Computed values

Au4HgIn3 (Pmm2) by r²SCAN+rVV10 → spin polarisation of the current, negative for the minority spin 0.00 %, root-mean-square Fermi velocity 10.63 10⁵ m/s, lowest plasma frequency of any direction 6.42 eV, resistivity times mean free path 12.1 10⁻¹⁶ Ω m², resistivity times mean free path, along the best axis 10.4 10⁻¹⁶ Ω m², resistivity times mean free path, along the worst axis 13.6 10⁻¹⁶ Ω m²
Au2Cd3In (Pmc21) by DFT-r2SCAN → spin polarisation of the current, negative for the minority spin 0.00 %, lowest plasma frequency of any direction 4.92 eV, highest plasma frequency of any direction 6.05 eV, resistivity times mean free path 16.4 10⁻¹⁶ Ω m², resistivity times mean free path, along the best axis 14.3 10⁻¹⁶ Ω m², resistivity times mean free path, along the worst axis 18.9 10⁻¹⁶ Ω m²
F$_5$Hg$_2$Si (Cm, no. 8) by r²SCAN+rVV10 → spin polarisation of the current, negative for the minority spin 0.00 %, root-mean-square Fermi velocity 13.08 10⁵ m/s, lowest plasma frequency of any direction 0.11 eV, resistivity times mean free path 52.6 10⁻¹⁶ Ω m², resistivity times mean free path, along the best axis 17.6 10⁻¹⁶ Ω m², plasma frequency along a 6.03 eV
AsSY$_2$ (R-3m, no. 166) by DFT-r2SCAN → spin polarisation of the current, negative for the minority spin 0.00 %, lowest plasma frequency of any direction 4.82 eV, highest plasma frequency of any direction 5.30 eV, resistivity times mean free path 17.3 10⁻¹⁶ Ω m², resistivity times mean free path, along the best axis 15.7 10⁻¹⁶ Ω m², resistivity times mean free path, along the worst axis 18.3 10⁻¹⁶ Ω m²
Bi$_2$In$_2$Sn$_5$ (C2/m, no. 12) by r²SCAN+rVV10 → spin polarisation of the current, negative for the minority spin 0.00 %, root-mean-square Fermi velocity 10.13 10⁵ m/s, lowest plasma frequency of any direction 5.28 eV, resistivity times mean free path 12.7 10⁻¹⁶ Ω m², resistivity times mean free path, along the best axis 10.1 10⁻¹⁶ Ω m², resistivity times mean free path, along the worst axis 17.7 10⁻¹⁶ Ω m²
LaZrRh (P4/nmm) by r²SCAN+D4 → spin polarisation of the current, negative for the minority spin 0.00 %, root-mean-square Fermi velocity 4.33 10⁵ m/s, plasma frequency along a 4.19 eV, plasma frequency along b 4.19 eV, plasma frequency along c 4.76 eV, lowest plasma frequency of any direction 4.19 eV
BaNb$_7$O$_9$ (P4/mmm, no. 123) by DFT-r2SCAN → spin polarisation of the current, negative for the minority spin 0.00 %, lowest plasma frequency of any direction 1.53 eV, highest plasma frequency of any direction 3.43 eV, resistivity times mean free path 27.1 10⁻¹⁶ Ω m², resistivity times mean free path, along the best axis 20.3 10⁻¹⁶ Ω m², resistivity times mean free path, along the worst axis 82.7 10⁻¹⁶ Ω m²
Sc2TeI2 (R-3m) by r²SCAN+rVV10 → spin polarisation of the current, negative for the minority spin 0.00 %, root-mean-square Fermi velocity 4.44 10⁵ m/s, lowest plasma frequency of any direction 0.48 eV, resistivity times mean free path 26.9 10⁻¹⁶ Ω m², resistivity times mean free path, along the best axis 18.1 10⁻¹⁶ Ω m², resistivity times mean free path, along the worst axis 914.7 10⁻¹⁶ Ω m²
Bi$_2$SbSe$_4$ (C2/m, no. 12) by r²SCAN+rVV10 → spin polarisation of the current, negative for the minority spin 0.00 %, root-mean-square Fermi velocity 5.47 10⁵ m/s, lowest plasma frequency of any direction 1.41 eV, resistivity times mean free path 39.5 10⁻¹⁶ Ω m², resistivity times mean free path, along the best axis 28.2 10⁻¹⁶ Ω m², resistivity times mean free path, along the worst axis 119.3 10⁻¹⁶ Ω m²
AgPdTl (P6$_3$/mmc, no. 194) by r²SCAN+rVV10 → spin polarisation of the current, negative for the minority spin 0.00 %, root-mean-square Fermi velocity 10.70 10⁵ m/s, lowest plasma frequency of any direction 7.12 eV, resistivity times mean free path 9.7 10⁻¹⁶ Ω m², resistivity times mean free path, along the best axis 9.4 10⁻¹⁶ Ω m², resistivity times mean free path, along the worst axis 10.4 10⁻¹⁶ Ω m²
BiPtTe (P213) by r²SCAN+rVV10 → spin polarisation of the current, negative for the minority spin 0.00 %, root-mean-square Fermi velocity 5.74 10⁵ m/s, lowest plasma frequency of any direction 3.91 eV, resistivity times mean free path 19.5 10⁻¹⁶ Ω m², resistivity times mean free path, along the best axis 19.5 10⁻¹⁶ Ω m², resistivity times mean free path, along the worst axis 19.5 10⁻¹⁶ Ω m²
AsPd$_2$Se (P2$_1$/c, no. 14) by r²SCAN+rVV10 → spin polarisation of the current, negative for the minority spin 0.00 %, root-mean-square Fermi velocity 3.57 10⁵ m/s, lowest plasma frequency of any direction 2.31 eV, resistivity times mean free path 21.9 10⁻¹⁶ Ω m², resistivity times mean free path, along the best axis 14.5 10⁻¹⁶ Ω m², resistivity times mean free path, along the worst axis 33.5 10⁻¹⁶ Ω m²